Task: estimate the LAK with a full core hole on r2SCAN geometries result for a random O atom in amorphous-phase InGaZnO₄ (defect-free) (remark: such values missed their lab check; a learned potential made the glass).
Answer: O K-edge XAS centroid (528–548 eV, 1 eV broadening, calibrated to the measured ZnO peak, averaged over the 6 O sites bonded to 2 In, 1 Ga and 1 Zn) 538.52 eV, O K-edge XAS centroid (528–548 eV, 1 eV broadening, calibrated to the measured ZnO peak), averaged over the 3 sites bonded to 2 In and 2 Zn 538.38 eV, O K-edge XAS centroid (528–548 eV, 1 eV broadening, calibrated to the measured ZnO peak), averaged over the 3 sites bonded to 3 In and 1 Ga 538.62 eV, O K-edge XAS centroid (528–548 eV, 1 eV broadening, calibrated to the measured ZnO peak), averaged over the 5 sites bonded to 3 In and 1 Zn 538.33 eV, O K-edge XAS centroid (528–548 eV, 1 eV broadening, calibrated to the measured ZnO peak), averaged over the 5 sites bonded to 1 In and 2 Ga 538.62 eV and O K-edge XAS centroid (528–548 eV, 1 eV broadening, calibrated to the measured ZnO peak, averaged over the 3 O sites bonded to 1 In, 2 Ga and 1 Zn) 538.53 eV